{"formula": "ZrAl2PbO6(10-10) surface", "sg": "No. 164", "case": "6.0 Å thin film", "xc": "HSEsol", "E_vac − E_CBM [eV]": 2.71}
{"formula": "Pd5ZnP", "sg": "P4/mmm", "case": "neutral Pd interstitial, 28-atom cell, from the pure elements", "xc": "SevenNet-0 (machine-learned potential)", "E_form [eV]": 1.68}